Calculated properties

[HSE06] ordered Rb₁.₅K₀.₅AgP (Pm): calculated largest Eg near the Fermi energy = 1.825 eV, calculated gap between the highest occupied and lowest unoccupied levels = 1.825 eV